Q: What does r2SCAN meta-GGA give for the (010) surface of orthorhombic BCuRh (space group Fdd2)?
A: The surface energy is 1.92 J/m2.